Q: What does r²SCAN give for the (100) surface plane of AuSnAs in C2, #5 (13.3 Å slab)?
A: The surface energy is 0.50 J/m2.

Task: estimate the r2SCAN+rVV10 result for the (100) surface plane of MnFe3Co2 in Cmmm, #65 (7.9 Å slab) (remark: doubtful: it includes the strain energy of another functional's geometry).
Answer: surface energy 2.76 J/m2

Q: What does PBEsol give for the (111) surface plane of Cs2ThI6 in Fm-3m, #225 (13.7 Å slab)?
A: The surface energy is 0.04 J/m2.

Q: What does rev-vdW-DF2 give for the (11-20) surface of WTiSi2C4 in P3m1 (7.9 Å film) (remark: doubtful: it includes the strain energy of another functional's geometry)?
A: The surface energy is 2.35 J/m2.

Task: estimate the HSE06 result for the (110) surface plane of YAg2Al in Fm-3m, #225 (11.9 Å slab) (remark: doubtful: it includes the strain energy of another functional's geometry).
Answer: surface energy 1.16 J/m2

Task: estimate the PBEsol result for the (101) surface plane of Zr4CoPt in P4/mcc, #124 (4.1 Å slab).
Answer: surface energy 1.90 J/m2

Q: What does r²SCAN give for the (010) surface of RbAgH2Br4 in I222 (8.1 Å film) (remark: doubtful: the cells may differ in a second way, such as a distortion that only some of them made, so their differences needn't come from the stated change)?
A: The surface energy is 0.07 J/m2.

Q: What does HSE12+SOC give for the (110) surface plane of HfZrMoZn in P4mm, #99 (7.1 Å slab) (remark: doubtful: it includes the strain energy of another functional's geometry)?
A: The surface energy is 2.12 J/m2.

Task: estimate the r²SCAN result for the (10-10) surface of Mg3Y3CuZn2 in P-62m (6.4 Å film).
Answer: surface energy 1.29 J/m2

Q: What does PET-OMAD-S (machine-learned potential) give for the (100) surface of V5Al3 in I4/mmm (9.1 Å film)?
A: The surface energy is 2.04 J/m2.

Q: What does r²SCAN give for the (110) surface of YbPtSb in F-43m (6.9 Å film) (remark: doubtful)?
A: The surface energy is 1.04 J/m2.

Task: estimate the r²SCAN result for the (10-10) surface plane of Ca3Ag3As2Sb in P-62m, #189 (18.7 Å slab).
Answer: surface energy 0.96 J/m2

Q: What does PBEsol give for the (010) surface plane of ZnTiN2 in Pna21, #33 (13.0 Å slab)?
A: The surface energy is 1.73 J/m2.

Task: estimate the HSE06 result for the (11-20) surface plane of MgVN2 in R-3m, #166 (7.2 Å slab) (remark: doubtful: it includes the strain energy of another functional's geometry).
Answer: surface energy 2.22 J/m2

Task: estimate the PBEsol result for the (100) surface plane of TaW2Mo8 in C2/m, #12 (11.2 Å slab).
Answer: surface energy 3.83 J/m2

Q: What does PBEsol+D3(BJ) give for the (0001) surface plane of La2O3 in R-3c, #167 (7.7 Å slab) (remark: doubtful: it includes the strain energy of another functional's geometry)?
A: The surface energy is 1.53 J/m2.